Computed values

HSE run on Si dangling bond (backed by two Ge and one O) with added S near the interface of HfO2/SiO2 on Si0.75Ge0.25(001) strained to Si, Si₀.₇₅Ge₀.₂₅ side of interface 4, the lower (001) face of Si₀.₇₅Ge₀.₂₅ against SiO₂, 0.4 Å in (remark: one site in one model; this method missed its lab check) finished: isotropic S-33 hyperfine coupling of the atom with the most spin (charge state 0) = 2.7 MHz